According to DFT (LDA), Ag4 Cl1 I3 (P3m1, no. 156) has a direction-averaged hole mass mh (harmonic mean) of 0.540 m0.